DFT results

crystal, symmetry, experimental value, method, density ρ [g/cc], formation energy with respect to competing phases [meV/atom], atomization energy per atom [eV/atom], total DOS at the Fermi energy [per eV per atom]
Co7Al, Im-3m, -, r2SCAN meta-GGA, 8.14, 12, 4.71, 0.67
dicobalt nitride, Fd3̄m, Co2N (Pnnm): density 7.66 g/cm³ (X-ray density), r2SCAN meta-GGA, 7.91, 329, 4.42, 0.39